Calculated properties

Compound  Space group  System  Functional  ΔEf [eV]
hexagonal Zr5Pb3O  P63/mcm, No. 193  neutral Pb on the Zr site (Pb_Zr) (17-fold site), supercell size: 36 atoms, reference: pure elements  PBEsol  2.2
tetragonal Sc2VPt9  P4/mmm, No. 123  neutral C interstitial (C_i), supercell size: 24 atoms, reference: pure elements  PBEsol  2.2